Calculated properties

crystal, space group, case, functional, computed largest gap near E_F [eV], computed E_LUMO − E_HOMO [eV]
Cd6 S1 Se5, Cm, -, HSE06@PBE, 1.304, 1.304
SnPN3, Amm2, "neutral P vacancy, 30-atom cell", r2SCAN, 0.590, 0.312